β-Si3N4(0001) with 6.0 NH2 and 6.0 NH per nm², Ge atom (bonded to 4 Cl, and to N of the surface) of intact adsorbed GeCl4, coverage 0.67 per nm²
functional: r²SCAN+rVV10
remark: a bond of the surface opens
minimum bond distance r_min(Ge–Cl): 2.18 angstrom
max. Ge-Cl bond distance: 2.37 angstrom
adsorbate–surface Ge–N bond length: 1.85 angstrom
height relative to the topmost heavy atom of the surface before adsorption: 1.8 angstrom

bare NiSi(010), in the setting Pnma, whose b is the shortest axis, Ge atom (in Cl2Ge; bonded to 2 Cl, and to Ni of the surface) of reacted GeCl4 (split into Cl3Ge (on Ni and Si) and Cl (on Si)), coverage 0.89 per nm²
functional: r²SCAN+rVV10
remark: the thin slab distorts; the surface is metastable, as it has a lower form; other products may be lower
minimum bond distance r_min(Ge–Cl): 2.16 angstrom
max. Ge-Cl bond distance: 2.60 angstrom
adsorbate–surface Ge–Ni bond length: 2.27 angstrom
height relative to the topmost heavy atom of the surface before adsorption: 2.1 angstrom